{"formula": "beta-tantalum oxide nitride", "case": "Si incorporated on the N sublattice (Si_N)", "xc": "r2SCAN with HSE06 band edges", "N_unpaired (q = +3)": 0.00, "N_unpaired (q = +2)": 1, "N_unpaired (q = +1)": 2, "N_unpaired (q = 0)": 1}
{"formula": "scheelite-type CaMoO4", "sg": "I41/a", "case": "Cl on O's site", "xc": "r2SCAN with HSE06 band edges", "remark": "further charges may be stable", "N_unpaired (q = +1)": 0.00, "N_unpaired (q = 0)": 1}
{"formula": "3C-SiC", "sg": "F-43m", "case": "interstitial Pd", "xc": "r2SCAN with HSE06 band edges", "remark": "further charges may be stable", "N_unpaired (q = +2)": 0.00, "N_unpaired (q = +1)": 1, "N_unpaired (q = 0)": 0.00}
{"formula": "FeSe2", "sg": "Pa-3", "case": "Fe vacancy", "xc": "r2SCAN with HSE06 band edges", "remark": "further charges may be stable", "N_unpaired (q = +4)": 2, "N_unpaired (q = +3)": 1, "N_unpaired (q = +2)": 4, "N_unpaired (q = +1)": 3, "N_unpaired (q = 0)": 2, "N_unpaired (q = -1)": 1}
{"formula": "AuAlSe2", "sg": "Ibam", "case": "Al vacancy defect (Vac_Al)", "xc": "r2SCAN+rVV10 with HSE06 band edges", "N_unpaired (q = -1)": 0.00, "N_unpaired (q = -2)": 1, "N_unpaired (q = -3)": 0.00}
{"formula": "Y3ScO6", "sg": "R-3", "case": "Y on Sc's site, site 3b at 0 0 0.5", "xc": "r2SCAN with HSE06 band edges", "N_unpaired (q = 0)": 0.00, "N_unpaired (q = -1)": 1, "N_unpaired (q = -2)": 0.00}
{"formula": "ordered MgSe0.5S0.5", "sg": "R-3m", "case": "Li incorporated on the Mg sublattice (Li_Mg)", "xc": "r2SCAN with HSE06 band edges", "remark": "further charges may be stable", "N_unpaired (q = 0)": 1, "N_unpaired (q = -1)": 0.00}
{"formula": "AgScP2S6", "sg": "P-31c", "case": "N incorporated on the S sublattice (N_S)", "xc": "r2SCAN+rVV10 with HSE06 band edges", "remark": "further charges may be stable", "N_unpaired (q = 0)": 1, "N_unpaired (q = -1)": 0.00}
{"formula": "Mo2O4(P2O7)", "sg": "Pnma", "case": "Ta incorporated on the Mo sublattice (Ta_Mo), 4c site (0.25, 0.25, 0.48)", "xc": "r2SCAN with HSE06 band edges", "remark": "further charges may be stable", "N_unpaired (q = +2)": 1, "N_unpaired (q = 0)": 1, "N_unpaired (q = -1)": 0.00}
{"formula": "lithium ditungstate", "sg": "P-1", "case": "Ta incorporated on the W sublattice (Ta_W), atomic position 2i: 0.19, 0.95, 0.84", "xc": "r2SCAN with HSE06 band edges", "remark": "further charges may be stable", "N_unpaired (q = +2)": 1, "N_unpaired (q = +1)": 0.00, "N_unpaired (q = -1)": 0.00}
{"formula": "SrCuScS3", "sg": "Cmcm", "case": "Zr incorporated on the Sc sublattice (Zr_Sc)", "xc": "r2SCAN with HSE06 band edges", "remark": "further charges may be stable", "N_unpaired (q = +1)": 0.00, "N_unpaired (q = 0)": 1}
{"formula": "galena (PbS)", "sg": "Fm-3m", "case": "interstitial Mo", "xc": "r2SCAN+rVV10 with HSE06 band edges", "remark": "further charges may be stable", "N_unpaired (q = +4)": 2, "N_unpaired (q = +3)": 3, "N_unpaired (q = +2)": 4}
{"formula": "Bi4Ta2O11", "sg": "P-1", "case": "Ta-on-Bi antisite defect (Ta_Bi), atomic position 2i: 0.25, 0.87, 0.02", "xc": "r2SCAN with HSE06 band edges", "remark": "further charges may be stable", "N_unpaired (q = +2)": 0.00, "N_unpaired (q = +1)": 1, "N_unpaired (q = 0)": 0.00}
{"formula": "Sr2TbAlSe5", "sg": "Cmc21", "case": "Sr vacancy defect (Vac_Sr), 4a (0, 0.12, 0)", "xc": "r2SCAN+rVV10 with HSE06 band edges", "remark": "further charges may be stable", "N_unpaired (q = +2)": 0.00, "N_unpaired (q = -1)": 1, "N_unpaired (q = -2)": 0.00}
{"formula": "chalcopyrite silver aluminum ditelluride", "case": "Te vacancy defect (Vac_Te)", "xc": "r2SCAN+rVV10 with HSE06 band edges", "N_unpaired (q = +2)": 0.00, "N_unpaired (q = 0)": 0.00, "N_unpaired (q = -1)": 1, "N_unpaired (q = -2)": 0.00}
{"formula": "ErPO4", "sg": "I41/amd", "case": "interstitial O", "xc": "r2SCAN with HSE06 band edges", "N_unpaired (q = +1)": 1, "N_unpaired (q = 0)": 0.00, "N_unpaired (q = -1)": 1, "N_unpaired (q = -2)": 0.00}